NiAl3 in C2/m (+1% uniaxial strain along [100]) was studied in HSE06 (remark: doubtful: it relaxed to a cell whose proportions differ from the given one's by over 8%; without LO-TO splitting), where its highest phonon wavenumber at q = 0 (without LO–TO splitting) equals 408 1/cm.
In3SbTe2 in Immm was studied in r2SCAN, where its frequency of the lowest Γ-point optical mode (negative values denote imaginary frequencies) equals 49.27 1/cm.
PbSeS in Ima2 was studied in LDA, where its ΔHf equals -0.41 eV per atom.
Within DD-r²SCANH, AuAlS2 in P4_2/m is found to have a theoretical band gap Eg of 4.56 eV.
CsRbAu2O4 in Amm2 (at 2 GPa) was studied in r2SCAN, where its V/N equals 21.1 Å^3/atom.
As2S2Se in R3m (on the lattice of Sb2S2Se) was studied in PBEsol+D3(BJ), where its theoretical min. direct gap equals 0.367 eV.
Within MS-B86bl, TiPd3Si8 in Pm-3m is found to have a V/N of 16.5 Å^3/atom.
Within HSE06, Cu2CaGeTe4 in I-42m (-2.4% biaxial strain in the (100) plane) is found to have a theoretical min. direct gap of 1.704 eV, an elastic strain energy of 4.051 meV/atom and a ⟨σ∥⟩ (tension positive) of -0.886 GPa.